Computed values

r2SCAN run on Ta6MoFe in I4/mmm, tetragonal finished: magnitude of the Fe spin magnetic moment with spin-orbit coupling = 1.66 μB
r2SCAN+rVV10 run on RbHg2F8 in C2/m finished: magnitude of the Hg spin magnetic moment with spin-orbit coupling = 0.17 μB, total m_s (with SOC) = 0.99 μB per formula unit
r2SCAN run on Na3PtO4 in P2/c, monoclinic finished: magnitude of the Pt spin magnetic moment with spin-orbit coupling = 0.22 μB, magnitude of the O spin magnetic moment with spin-orbit coupling = 0.10 μB
r2SCAN run on Co2PdPtSi2 in P4mm, tetragonal finished: magnitude of the Co spin magnetic moment with spin-orbit coupling = 0.28 μB, total m_s (with SOC) = 0.52 μB per formula unit
r2SCAN run on MnPd3Pt2 in Cmmm, orthorhombic finished: magnitude of the Mn spin magnetic moment with spin-orbit coupling = 4.12 μB, magnitude of the Pd spin magnetic moment with spin-orbit coupling = 0.15 μB
r2SCAN+rVV10 run on MnPdSb6 in C2/m finished: magnitude of the Mn spin magnetic moment with spin-orbit coupling = 3.40 μB
r2SCAN run on Rh2Pt3 in I4/mmm, tetragonal finished: magnitude of the Rh spin magnetic moment with spin-orbit coupling = 0.52 μB
r2SCAN+U run on Fr2LiCoF6 in C2/m, monoclinic finished: magnitude of the Co spin magnetic moment with spin-orbit coupling = 3.12 μB, magnitude of the F spin magnetic moment with spin-orbit coupling = 0.10 μB